Simulation summary

At the PBE level, orthorhombic KCuAgI3 in Pmm2, orthorhombic shows a direction-averaged hole mass m_h (harmonic mean) of 1.472 mₑ.

At the PBE level, orthorhombic Hf2SnSiO8 in Immm, orthorhombic shows a direction-averaged hole mass m_h (harmonic mean) of 2.060 mₑ and a total-energy difference E − E(ordered Cmm2) of -5.551 meV/atom.